HSE06 predicts that ZnAlSbTe in P3m1 has an energy of formation of -0.44 eV per atom.
HSE06 predicts that monoclinic Ac2Be2O5 in No. 15 has an energy of formation of -3.16 eV per atom.
r2SCAN gives Li2GeO3 in Cmc21 an energy of formation of -2.13 eV per atom.
r2SCAN+rVV10 gives orthorhombic Li2Tl2GeTe4 in No. 42 an energy of formation of -0.54 eV per atom.
r2SCAN+rVV10 gives orthorhombic Sc4TeS2 in No. 63 an energy of formation of -1.62 eV per atom.
r2SCAN+U gives trigonal CrSnAsO6 in No. 163 an energy of formation of -1.86 eV per atom.
r2SCAN+D4 predicts that Bi2Ge2Se5 in P-3m1 has an energy of formation of -0.31 eV per atom.
r2SCAN predicts that cubic perovskite RbPaO3 has an energy of formation of -3.36 eV per atom.
PBEsol gives hexagonal Ho3Y in No. 194 an energy of formation of 0.00 eV per atom.
r2SCAN gives tetragonal TaNi5Zn2 in No. 123 an energy of formation of -0.28 eV per atom.
r2SCAN gives triclinic Li12ZnNb14O42 in No. 1 an energy of formation of -2.77 eV per atom.
r2SCAN gives monoclinic Sc3AlC4 in No. 8 an energy of formation of -0.39 eV per atom.